Computed values

According to r2SCAN+rVV10, SnSbTe3 [R3m, no. 160] has a magnetization M of 0.00 μB per atom.